First-principles data

WPbS2Se2 in P3m1, no. 156 by PBE → electronic DOS in a window of about ±0.2 eV centered on the Fermi energy 0.587 states/eV per atom
Co2Ag2In3Al3 in Pm, no. 6 by PBEsol (remark: doubtful) → electronic DOS in a window of about ±0.2 eV centered on the Fermi energy 0.332 states/eV per atom
GdPd3 in Pm-3m, +1.6% biaxial strain in the (110) plane, other dimensions held by r2SCAN (remark: doubtful) → electronic DOS in a window of about ±0.2 eV centered on the Fermi energy 0.333 states/eV per atom, spin polarisation of the electronic states near the Fermi level -2.01 %
CoCuAl2 in Cmme, +1.5% biaxial strain in the (001) plane by PBEsol → electronic DOS in a window of about ±0.2 eV centered on the Fermi energy 0.123 states/eV per atom, strain energy 6.483 meV per atom, ⟨σ_∥⟩ (tension positive) 5.293 GPa
K2TlIn in F-43m, no. 216 by PBE+D3(BJ) → electronic DOS in a window of about ±0.2 eV centered on the Fermi energy 0.197 states/eV per atom, average Fermi velocity 6.035 10⁵ m/s, shear modulus (VRH average) 9.84 GPa, Young's modulus (Voigt–Reuss–Hill average) 24.59 GPa, stiffness matrix element C11 26.73 GPa, stiffness matrix element C12 11.21 GPa
monoclinic BaBiO3 in C2/m, no. 12, +2.4% biaxial strain in the (010) plane by PBEsol → electronic DOS in a window of about ±0.2 eV centered on the Fermi energy 0.036 states/eV per atom, strain energy 11.43 meV per atom, ⟨σ_∥⟩ (tension positive) 4.702 GPa
Fe3Co3Zn2C2 in P4mm, +2% biaxial strain in the (001) plane, other dimensions held by PBEsol → electronic DOS in a window of about ±0.2 eV centered on the Fermi energy 0.792 states/eV per atom, spin polarisation of the electronic states near the Fermi level -68.25 %, largest local spin magnetic moment μ_spin 1.530 μB, strain energy 14.51 meV per atom, ⟨σ_∥⟩ (tension positive) 10.63 GPa
CaPb2 in P63/mmc, no. 194, -3% biaxial strain in the (0001) plane by PBE → electronic DOS in a window of about ±0.2 eV centered on the Fermi energy 0.415 states/eV per atom
Ca2Mg2HfScGe4 in Amm2, no. 38, +1.6% biaxial strain in the (001) plane, other dimensions held by PBEsol → electronic DOS in a window of about ±0.2 eV centered on the Fermi energy 0.363 states/eV per atom, strain energy 5.097 meV per atom, ⟨σ_∥⟩ (tension positive) 2.590 GPa
Ti2GaAl in P4/mmm, no. 123, +4.5% uniaxial strain along [110] by PBEsol → electronic DOS in a window of about ±0.2 eV centered on the Fermi energy 0.864 states/eV per atom, average Fermi velocity 3.385 10⁵ m/s
Ge2Ga2Te5 in R3m, no. 160, +1.5% biaxial strain in the (0001) plane, other dimensions held by rev-vdW-DF2 (remark: doubtful) → electronic DOS in a window of about ±0.2 eV centered on the Fermi energy 0.308 states/eV per atom
Cu3Au-type PtCu3 by PBE → electronic DOS in a window of about ±0.2 eV centered on the Fermi energy 0.427 states/eV per atom, average Fermi velocity 5.367 10⁵ m/s
rock-salt SiC in Fm-3m, no. 225 by vdW-DF-cx → electronic DOS in a window of about ±0.2 eV centered on the Fermi energy 0.157 states/eV per atom, average Fermi velocity 5.055 10⁵ m/s
ReMoO6 in P4/mmm, no. 123, at 2.5 GPa by PW91 → electronic DOS in a window of about ±0.2 eV centered on the Fermi energy 0.159 states/eV per atom
VN in P63/mmc, no. 194, -2% biaxial strain in the (0001) plane by r2SCAN → electronic DOS in a window of about ±0.2 eV centered on the Fermi energy 0.386 states/eV per atom, average Fermi velocity 2.939 10⁵ m/s, strain energy 14.94 meV per atom, ⟨σ_∥⟩ (tension positive) -14.48 GPa
TaNb3 in Fm-3m, no. 225, -2% biaxial strain in the (001) plane by PBEsol → electronic DOS in a window of about ±0.2 eV centered on the Fermi energy 1.398 states/eV per atom, average Fermi velocity 5.408 10⁵ m/s, strain energy 12.29 meV per atom, ⟨σ_∥⟩ (tension positive) -5.418 GPa
SrTiNi2Bi2 in R3m, no. 160 by PBEsol (remark: doubtful) → electronic DOS in a window of about ±0.2 eV centered on the Fermi energy 0.270 states/eV per atom
Cu3Se2 in P4mm, on the lattice of Cu3Te2 by PBEsol → electronic DOS in a window of about ±0.2 eV centered on the Fermi energy 0.613 states/eV per atom
Ta3Hf2C5 in I4/mmm by PBEsol → electronic DOS in a window of about ±0.2 eV centered on the Fermi energy 0.281 states/eV per atom
LiCd in Pm-3m, no. 221 by PBEsol → electronic DOS in a window of about ±0.2 eV centered on the Fermi energy 0.312 states/eV per atom, average Fermi velocity 11.15 10⁵ m/s
Au by BLYP → electronic DOS in a window of about ±0.2 eV centered on the Fermi energy 0.305 states/eV per atom, average Fermi velocity 13.11 10⁵ m/s, shear modulus (VRH average) 7.20 GPa, Young's modulus (Voigt–Reuss–Hill average) 21.11 GPa, stiffness matrix element C11 111.0 GPa, stiffness matrix element C12 100.2 GPa [expt.: shear modulus 28.5 GPa (polycrystal, hard-drawn), Young's modulus 79 GPa (fcc), C11 186 GPa (single crystal, 298 K, adiabatic), C12 163 GPa (fcc, 298 K)]
HfCrFe2 in P4/mmm, no. 123, -3.6% uniaxial strain along [001], other dimensions held by PBEsol → electronic DOS in a window of about ±0.2 eV centered on the Fermi energy 1.147 states/eV per atom, average Fermi velocity 1.992 10⁵ m/s, strain energy 18.77 meV per atom, uniaxial stress (+ tensile, − compressive) -13.34 GPa
CdSnN2 in P3m1, no. 156 by PBEsol → electronic DOS in a window of about ±0.2 eV centered on the Fermi energy 0.187 states/eV per atom, average Fermi velocity 1.801 10⁵ m/s
P5I2 in R-3m, no. 166 by SCAN → electronic DOS in a window of about ±0.2 eV centered on the Fermi energy 0.308 states/eV per atom
Ru2Co2PdNi3 in Pmm2, no. 25 by r2SCAN → electronic DOS in a window of about ±0.2 eV centered on the Fermi energy 0.836 states/eV per atom, spin polarisation of the electronic states near the Fermi level -31.82 %, largest local spin magnetic moment μ_spin 2.036 μB
HfTi2NbSi4 in Pmmm, no. 47 by PBEsol → electronic DOS in a window of about ±0.2 eV centered on the Fermi energy 0.578 states/eV per atom
Nb5C2N3 in R-3m, no. 166 by WC (remark: doubtful) → electronic DOS in a window of about ±0.2 eV centered on the Fermi energy 0.404 states/eV per atom
TaSi in Cmmm, no. 65 by revPBE → electronic DOS in a window of about ±0.2 eV centered on the Fermi energy 0.414 states/eV per atom, average Fermi velocity 8.220 10⁵ m/s
Ta3TiC4 in C2/m, no. 12 by PBEsol → electronic DOS in a window of about ±0.2 eV centered on the Fermi energy 0.308 states/eV per atom
Ba2C in R-3m, no. 166 by PBE+D3(BJ) (remark: doubtful) → electronic DOS in a window of about ±0.2 eV centered on the Fermi energy 0.920 states/eV per atom
MnRuAs in P-62m, no. 189, at 6 GPa by PBE → electronic DOS in a window of about ±0.2 eV centered on the Fermi energy 0.530 states/eV per atom, spin polarisation of the electronic states near the Fermi level -24.94 %, largest local spin magnetic moment μ_spin 3.450 μB
TiTaRuAl in P4mm, no. 99 by rSCAN → electronic DOS in a window of about ±0.2 eV centered on the Fermi energy 1.089 states/eV per atom, average Fermi velocity 2.538 10⁵ m/s